Simulation summary

Q: What does ωB97M-V/SMD//B3LYP-D4 give for the aqueous oxidation of the Si-H bond of Si(OSiH₃)₂(SiH₃)-H (a cluster model of silicon's native oxide) by ClO⁻ (3 further explicit waters, etchant at 1 mol/L, multistep oxidation) (remark: this method missed its lab check; only the oxidant's O transfer was searched, and its Cl transfer may be much faster)?
A: The Gibbs free energy of activation ΔG‡ at 25 °C for the greatest climb from the reactants or any previously reached minimum is 67.1 kJ/mol, the decadic logarithm of the Eyring–Polanyi rate per bond in s⁻¹ at 25 °C with etchant at 1 mol dm⁻³ is 1.0 and the per-bond log_10(k_TST/L mol⁻¹ s⁻¹) at 25 °C in the dilute limit is 1.0.

Q: What does r²SCAN-D4/SMD//B3LYP-D4 give for hydrolysis of the Si–Si bond in the SiGe cluster model Si(OH)₃-Si(GeH₃)₃ in aqueous solution (3 further explicit waters, in pure water, an alternative to the lowest path found, associative path) (remark: this method missed its lab check)?
A: The Gibbs free energy of activation ΔG‡ at 25 °C for the greatest climb from the reactants or any previously reached minimum is 74.6 kJ/mol.

Task: estimate the r²SCAN-D4/SMD//B3LYP-D4 result for the aqueous Si-H bond oxidation of SiH₃-H by H₂O₂ (with HCl) (3 further explicit waters, etchant at 1 mol/L, its parts already together, one-step oxidation) (remark: this method missed its lab check; another saddle is lower in this method).
Answer: Gibbs free energy of activation ΔG‡ at 25 °C for the greatest climb from the reactants or any previously reached minimum 108.2 kJ/mol and log10 of the Eyring rate constant per bond (s⁻¹) at 25 °C and 1 M preassociated etchant -6.2

Task: estimate the PBE0-D3(BJ)/SMD//B3LYP-D4 result for the aqueous cleavage of the Si-F bond of Si(SiH3)3-F (a cluster model of silicon after a halogen's etch) by HO2⁻ (keeping its O-O bond) (3 further explicit waters, etchant at 1 mol/L, associative path) (remark: this method missed its lab check; another of the molecules may react from a side branch more easily).
Answer: Gibbs free energy of activation ΔG‡ at 25 °C for the greatest climb from the reactants or any previously reached minimum 39.9 kJ/mol and decadic logarithm of the Eyring–Polanyi rate per bond in s⁻¹ at 25 °C with etchant at 1 mol dm⁻³ 5.8

Q: What does DLPNO-CCSD(T)/CBS//B3LYP-D4 plus ωB97M-V/SMD solvation give for the aqueous wet-etch step in which two HF together break the Si-O bond of the SiO₂ model Si(OSiH₃)(OH)₂-OH (3 further explicit waters, etchant at 1 mol/L, its parts already together, associative path) (remark: this method missed its lab check)?
A: The Gibbs free energy of activation ΔG‡ at 25 °C for the greatest climb from the reactants or any previously reached minimum is 66.7 kJ/mol and the log10 of the Eyring rate constant per bond (s⁻¹) at 25 °C and 1 M preassociated etchant is 1.1.

Q: What does ωB97M-V/C-PCM//B3LYP-D4 give for Si-Si bond oxidation by H₂O₂ in water (silicon cluster model SiH₂(SiH₃)-SiH₃) (4 further explicit waters, etchant at 1 mol/L, multistep oxidation) (remark: this method missed its lab check)?
A: The Gibbs free energy of activation ΔG‡ at 25 °C for the greatest climb from the reactants or any previously reached minimum is 125.2 kJ/mol and the decadic logarithm of the Eyring–Polanyi rate per bond in s⁻¹ at 25 °C with etchant at 1 mol dm⁻³ is -9.1.

Q: What does LC-ωPBE-D3(BJ)/SMD//B3LYP-D4 give for Ga–Sb bond cleavage in Ga(OH)₂(H₂O)-SbH₂ (a cluster model of GaSb) by HF in aqueous solution (3 further explicit waters, etchant at 1 mol/L, an alternative to the lowest path found, a path on which the metal first binds the new group) (remark: this method missed its lab check; the metal has fewer neighbors than in many solids, so may react far more easily than its film; the metal may hold too few waters; ωB97M-V's barriers on metals are below measured ones)?
A: The Gibbs free energy of activation ΔG‡ at 25 °C for the greatest climb from the reactants or any previously reached minimum is 93.4 kJ/mol.

Q: What does ωB97M-V/C-PCM//B3LYP-D4 give for hydrolytic Ge–O scission in aqueous acid (H₃O⁺) of the Ge(OH)₃-OSiH₃ cluster representing the oxide of SiGe (1 further explicit water, etchant at 1 mol/L, associative path) (remark: this method missed its lab check; with so few waters the barrier may be far off)?
A: The Gibbs free energy of activation ΔG‡ at 25 °C for the greatest climb from the reactants or any previously reached minimum is 54.4 kJ/mol and the decadic logarithm of the Eyring–Polanyi rate per bond in s⁻¹ at 25 °C with etchant at 1 mol dm⁻³ is 3.3.

Q: What does r²SCAN-D4/SMD//B3LYP-D4 give for the aqueous wet-etch step in which two HF together break the Ti-O bond of the TiO₂ model Ti(OH)₃-OTi(OH)₃ (3 further explicit waters, etchant at 1 mol/L, its parts already together, an alternative to the lowest path found, a path on which the metal first binds the new group) (remark: this method missed its lab check; the metal has fewer neighbors than in many solids, so may react far more easily than its film; the metal may hold too few waters; ωB97M-V's barriers on metals are below measured ones; forms with a further bridge, which can be much lower, were left out)?
A: The Gibbs free energy of activation ΔG‡ at 25 °C for the greatest climb from the reactants or any previously reached minimum is 49.5 kJ/mol.

Q: What does ωB97M-V/SMD//B3LYP-D4 give for the aqueous cleavage of the Ge-N bond of GeF3-NHGe(OH)3 (a cluster model of the oxidised surface of a nitride of Ge) by HCl (3 further explicit waters, etchant at 1 mol/L, its parts already together, associative path) (remark: this method missed its lab check; rough, as its top isn't a saddle)?
A: The Gibbs free energy of activation ΔG‡ at 25 °C for the greatest climb from the reactants or any previously reached minimum is 52.0 kJ/mol and the log10 of the Eyring rate constant per bond (s⁻¹) at 25 °C and 1 M preassociated etchant is 3.7.

Task: estimate the r²SCAN-D4/SMD//B3LYP-D4 result for the H₂F₃⁻-induced splitting of the Si–N bond of the water-solvated silicon nitride cluster Si(NH₂)₂(OH)-NH₂ (3 further explicit waters, etchant at 1 mol/L, associative path) (remark: this method missed its lab check; ωB97M-V's Si-N barriers are far below those from measured etch rates).
Answer: Δ‡G at 25 °C (greatest increase from the reactants or any preceding local minimum, counting those off the path) 30.2 kJ/mol and decadic logarithm of the Eyring–Polanyi rate per bond in s⁻¹ at 25 °C with etchant at 1 mol dm⁻³ 7.5

Q: What does LC-ωPBE-D3(BJ)/SMD//B3LYP-D4 give for scission of the silicon–oxygen bond of Si(OH)₃-OB(OH)₂, a cluster model of borosilicate glass, by HF₂⁻ accompanied by NH₄⁺ in water (3 further explicit waters, etchant at 1 mol/L, its parts already together, associative path) (remark: this method missed its lab check)?
A: The Gibbs free energy of activation ΔG‡ at 25 °C for the greatest climb from the reactants or any previously reached minimum is 43.6 kJ/mol and the log10 of the Eyring rate constant per bond (s⁻¹) at 25 °C and 1 M preassociated etchant is 5.2.